Calculated properties

Crystal, Symmetry, Case, Theory, Remark, Result
4H-silicon carbide, -, "B–Mg complex (B(C)–Mg(Si)), 4H polytype, charge -2, spin 1/2, on the quasi-cubic site of C and the quasi-cubic site of Si, about C3v symmetry, nucleus: C with 3 Si at 1.81 to 1.82 Å and 1 Mg at 2.07 Å, 3.43 Å from the atom with the most spin, mean of 3 alike", PBEsol on HSE06 geometries, -, isotropic ¹³C hyperfine coupling a 10.0 MHz; axial ¹³C hyperfine coupling b (A∥ = a + 2b) 2.74 MHz; net spin on the atom (in its Voronoi cell) 0.028 electrons
carbon, Fd-3m, "B–Mg complex (B(C)–Mg(C)), charge 0, spin 1/2, about Cs symmetry, nucleus: C with 4 C at 1.48 to 1.55 Å, 1.48 Å from the atom with the most spin", r²SCAN on HSE06 geometries, in a test radical the isotropic part was over 25% off the all-electron value, isotropic ¹³C hyperfine coupling a -15.3 MHz; axial ¹³C hyperfine coupling b (A∥ = a + 2b) 1.50 MHz